DFT results

compound, case, theory, remark, result
CH₂N(ads) → HCN(ads) + H(ads) on Si-terminated tetragonal MoSi₂(112), -, rev-vdW-DF2, "the barrier may be too low, as DFT didn't follow the whole path", C-H distance in the transition state (breaking bond) 1.69 Å; magnitude of the transition state's imaginary frequency (rigid slab) 606 cm-1; net Bader charge on the adsorbate in the transition state -2.06 e; zero-point correction to the forward barrier -0.19 eV
decomposition of surface-bound CH₃CHCHC to surface-bound CH₂CHCHC and hydrogen adatom on Ir(111), -, rev-vdW-DF2, -, C-H distance in the transition state (breaking bond) 1.49 Å; magnitude of the transition state's imaginary frequency (rigid slab) 747 cm-1; net Bader charge on the adsorbate in the transition state -0.35 e; zero-point correction to the forward barrier -0.13 eV
the reaction CH3C(CH2)OH* → CH3C(CH)OH* + H* on Mo(110), -, rev-vdW-DF2, -, C-H distance in the transition state (breaking bond) 1.66 Å; magnitude of the transition state's imaginary frequency (rigid slab) 843 cm-1; net Bader charge on the adsorbate in the transition state -1.00 e; zero-point correction to the forward barrier -0.16 eV
CHCHCHCHCHO* + O* → CHCHCCHCHO* + OH* step on the (111) surface of Cu, -, rev-vdW-DF2, -, C-H distance in the transition state (breaking bond) 1.41 Å; H-O distance in the transition state (forming bond) 1.28 Å; magnitude of the transition state's imaginary frequency (rigid slab) 1498 cm-1; net Bader charge on the adsorbate in the transition state -1.73 e; zero-point correction to the forward barrier -0.14 eV
the reaction C2H6* → C2H5* + H* on Rh(211), -, rev-vdW-DF2, -, C-H distance in the transition state (breaking bond) 1.55 Å; magnitude of the transition state's imaginary frequency (rigid slab) 743 cm-1; net Bader charge on the adsorbate in the transition state -0.01 e; zero-point correction to the forward barrier -0.15 eV
dissociation of adsorbed cyclo[C(CH₂CH₃)CH₂CH₂CH₂CH₂] into cyclo[C(CH₂CH₃)CH₂CH₂CH₂CH]* and H* on Ni/Si-terminated NiSi(111), -, rev-vdW-DF2, -, C-H distance in the transition state (breaking bond) 1.75 Å; magnitude of the transition state's imaginary frequency (rigid slab) 985 cm-1; net Bader charge on the adsorbate in the transition state -0.75 e; zero-point correction to the forward barrier -0.16 eV
surface decomposition of CH₃CH₂C* to CH₃CHC* + H* on the Si termination of NiSi₂(111), -, rev-vdW-DF2, -, C-H distance in the transition state (breaking bond) 1.58 Å; magnitude of the transition state's imaginary frequency (rigid slab) 958 cm-1; net Bader charge on the adsorbate in the transition state -1.59 e; zero-point correction to the forward barrier -0.17 eV
the reaction cyclo[C(CH2CH3)CH2CH2CHCH]* → EtCpH* + H* on Ru(10-15), EtCpH: 1-ethylcyclopentadiene, rev-vdW-DF2, -, C-H distance in the transition state (breaking bond) 1.49 Å; magnitude of the transition state's imaginary frequency (rigid slab) 811 cm-1; net Bader charge on the adsorbate in the transition state -0.24 e; zero-point correction to the forward barrier -0.13 eV
CH₂NCH₂(ads) → CH₂NCH(ads) + H(ads) on Si-terminated tetragonal WSi₂(112), -, rev-vdW-DF2, -, C-H distance in the transition state (breaking bond) 1.56 Å; magnitude of the transition state's imaginary frequency (rigid slab) 861 cm-1; net Bader charge on the adsorbate in the transition state -1.86 e; zero-point correction to the forward barrier -0.18 eV
decomposition of chemisorbed or physisorbed CH₃CCHCCH₃ to surface-bound CH₃CCHCCH₂ and H on Al/Ni-terminated NiAl(110), -, rev-vdW-DF2, -, C-H distance in the transition state (breaking bond) 1.63 Å; magnitude of the transition state's imaginary frequency (rigid slab) 881 cm-1; net Bader charge on the adsorbate in the transition state -1.73 e; zero-point correction to the forward barrier -0.13 eV
decomposition of chemisorbed or physisorbed CH₃CH(CH₂)CH₃ to surface-bound CH₃C(CH₂)CH₃ and H on Al/Sc-terminated Al₃Sc(111), -, rev-vdW-DF2, -, C-H distance in the transition state (breaking bond) 1.53 Å; magnitude of the transition state's imaginary frequency (rigid slab) 776 cm-1; net Bader charge on the adsorbate in the transition state -0.70 e; zero-point correction to the forward barrier -0.16 eV
the reaction cyclo[C(CH2CH3)CH2CH2CH2CH2]* → cyclo[C(CH2CH3)CH2CH2CH2CH]* + H* on Co(0001), -, rev-vdW-DF2, -, C-H distance in the transition state (breaking bond) 1.44 Å; magnitude of the transition state's imaginary frequency (rigid slab) 734 cm-1; net Bader charge on the adsorbate in the transition state -0.30 e; zero-point correction to the forward barrier -0.16 eV
decomposition of chemisorbed or physisorbed CH₃O to surface-bound HCHO and H on N/Ti-terminated TiN(100), -, rev-vdW-DF2, -, C-H distance in the transition state (breaking bond) 1.61 Å; magnitude of the transition state's imaginary frequency (rigid slab) 400 cm-1; net Bader charge on the adsorbate in the transition state -0.59 e; zero-point correction to the forward barrier -0.12 eV
decomposition of surface-bound CH₃CH₂O to surface-bound CH₃CHO and hydrogen adatom on W(110), -, rev-vdW-DF2, -, C-H distance in the transition state (breaking bond) 1.55 Å; magnitude of the transition state's imaginary frequency (rigid slab) 981 cm-1; net Bader charge on the adsorbate in the transition state -0.81 e; zero-point correction to the forward barrier -0.19 eV